{"compound": "Se1 Si2", "space_group": "Cmcm", "system": "chlorine incorporated on the selenium sublattice (Cl_Se)", "method": "r2SCAN+rVV10 with HSE06 band edges", "ε(1+/0) − E_v [eV]": 0.10, "donor ionization energy (1+/0) [eV]": 0.40}
{"compound": "diamond-cubic Ge", "space_group": "Fd-3m", "system": "C on Ge's site next to a vacancy of Ge", "method": "HSE06 hybrid DFT", "remark": "another spin is within 0.1 eV", "defect magnetic moment μ in the q = 0 state [Bohr magnetons]": 0, "defect magnetic moment μ in the q = -1 state [Bohr magnetons]": 1}
{"compound": "Sc5Pd4Si6", "space_group": "Immm", "system": "(001) surface, ending in Sc over 2 Pd", "method": "r2SCAN meta-GGA", "outward displacement of the outermost Sc atoms relative to the slab centre [Å]": -0.10}
{"compound": "MgZn2-type ScRu₂", "system": "Ru_Sc + Sc_Ru antisite pair, charge: 0", "method": "r2SCAN meta-GGA", "antisite pair formation energy (nearby sites) [eV]": 2.26}
{"compound": "Cu1 Ga1 Se3 Zn1", "space_group": "Cm", "system": "magnesium incorporated on the gallium sublattice (Mg_Ga), growth conditions giving the lowest defect formation energy", "method": "r2SCAN with HSE06 band edges", "formation energy at the VBM for charge state 0 [eV]": 0.36, "formation energy at the VBM for charge state -1 [eV]": 0.68}
{"compound": "C1 Cu1 Li1 O3", "space_group": "P2₁/c", "system": "nitrogen incorporated on the oxygen sublattice (N_O), 4e (0.14, -0.0, 0.32), under optimal growth conditions for forming this defect", "method": "r2SCAN with HSE06 band edges", "remark": "further charges may be stable", "formation energy at the VBM for charge state 0 [eV]": 2.11, "formation energy at the VBM for charge state -1 [eV]": 3.56}
{"compound": "diamond-cubic carbon", "system": "Mnᵢ migration, q=0, unpaired electrons: 1", "method": "r2SCAN meta-GGA", "remark": "If the spin changes on the way, to 3 unpaired electrons, the barrier in r2SCAN could be as low as 1.38 eV; If the spin changes on the way, to 3 unpaired electrons, the barrier in HSE06 could be as low as 0.82 eV", "3D migration barrier [eV]": 1.73}
{"compound": "CaAl₂O₄ (calcium monoaluminate)", "space_group": "P2₁/m", "system": "oxygen vacancy (V_O), crystallographic site 2e, x/a = 0.64, y/b = 0.25, z/c = 0.07", "method": "r2SCAN with HSE06 band edges", "remark": "further charges may be stable", "number of unpaired electrons in the +2 charge state": 0.00, "number of unpaired electrons in the +1 charge state": 1, "number of unpaired electrons in the 0 charge state": 0.00}
{"compound": "Zr7O8N4", "space_group": "P-1", "method": "r2SCAN meta-GGA", "hull distance [meV/atom]": 18, "cohesion energy [eV per atom]": 7.32, "theoretical density [g/cm³]": 5.84}
{"compound": "Al1 Ca2 Rh1", "space_group": "R3m", "method": "r2SCAN+rVV10", "exfoliation energy (E_exf) [meV/Å^2]": 46.6, "exfoliation energy per atom [meV/atom]": 176, "single-layer electronic density of states at the Fermi energy [per eV per atom]": 0.70, "Φ_monolayer [eV]": 2.93, "overall nucleus-to-nucleus thickness of the 2D sheet [Å]": 3.78}
{"compound": "Ca₂SnO₄ (dicalcium stannate)", "space_group": "Pbam", "system": "(110) slab, top layer Ca, then O", "method": "r2SCAN meta-GGA", "position of filled surface states above the valence band edge [eV]": 0.63, "unoccupied surface-state position below the conduction band edge [eV]": 0.57, "isotropic part of the surface stress tensor (positive for tension) [N/m]": -0.1}
{"compound": "N2 Sc3", "space_group": "P-3m1", "system": "(10-11) slab, top layer Sc, then N", "method": "r2SCAN meta-GGA", "workfunction [eV]": 3.02}